Calculated properties

single W atom adsorbed on Ir(100); r2SCAN+rVV10 (remark: this method missed its lab check on metal adatoms); adsorption energy from the free atom (negative if bound): -7.961 eV
single Ir atom on suspended 1H-MoS$_{2}$ monolayer with a nearest opposite-face pair of S vacancies at 2% biaxial tension; r2SCAN+rVV10 (remark: not checked against measurements; leaving the opening costs more); barrier to pass through the sheet from where it lands: 0.71 eV
gas-phase dissociative electron attachment e⁻ + GeH2(tBu) → GeH2⁻ + tBu; B2GP-PLYP-D3(BJ)//ωB97X-D3(BJ) (remark: not checked against measurements); thermochemical threshold energy at 0 K: 0.84 eV
wurtzite ZnO with Se on 2.08% of the anion sites, stress-free, Zn48O47Se cell; r2SCAN+rVV10 (remark: not checked against measurements); electromechanical coupling kt²: 8.4 %
hydroxylated m-ZrO$_{2}$($\bar{1}$11) with 4.5 bridging OH/nm², MoCl5 adsorbed on a full inhibitor layer of butylphosphonic acid (bound by BuPO3H2 + OH* → PC4H10O3* + H2O; 4.5 per nm²), less one molecule per cell,, surface cell area 1.33 nm²; optB88-vdW//r2SCAN+rVV10 (remark: not checked against measurements; the reference layer relaxed to a lower form); molecular adsorption energy (negative if bound): -0.91 eV
oxygen vacancy with incorporated fluorine near the interface between amorphous HfO$_{2}$ and the amorphous InGaZn$_{4}$O$_{7}$ beneath it, within non-crystalline InGaZn$_{4}$O$_{7}$, 6.7 Å from interface no. 1; HISS (remark: one site in one model; a lower structure may be missing; not checked against measurements); binding energy (positive if bound) relative to a free F atom (Fermi level at the VBM of amorphous InGaZn4O7): 1.48 eV; binding energy (positive if bound) relative to a free F atom (Fermi level at mid-gap of amorphous InGaZn4O7): 3.18 eV; binding energy (positive if bound) relative to a free F atom (Fermi level at the CBM of amorphous InGaZn4O7): 4.88 eV
Al(CH$_{3}$)$_{2}$ClI(ads) → Al(CH$_{3}$)ClI(ads) + CH$_{3}$(ads) on mixed-terminated (Al/Sc) Al$_{3}$Sc(111); harmonic transition-state theory on optB88-vdW//rev-vdW-DF2 (remark: the same calculation in rev-vdW-DF2 missed its lab check on barriers; a lower path, on which other bonds change too, may exist; the saddle is mainly another motion than the bond's breaking); log10 of the forward rate constant in s⁻¹ (200 °C): 0.3; log10 of the forward rate constant in s⁻¹ (300 °C): 2.2; log10 of the forward rate constant in s⁻¹ (400 °C): 3.6; log10 of the backward rate constant in s⁻¹ (300 °C, per site at unit coverages): 0.3
Si(110) covered with hydrogen except at the reacting site, band of the symmetric Si-Cl stretch of Cl bonded to Si (mixed with the Si-Si stretch of SiH bonded to two Cl and Si; one mode per cell) at the reacting site after the step SiHCl3(g) → SiHCl2* + Cl* (at two bonded surface atoms (bare Si and bare Si)), 1.3 nm² surface cell; DFT-PBEsol (remark: the product may have lower forms); harmonic wavenumber: 520 cm-1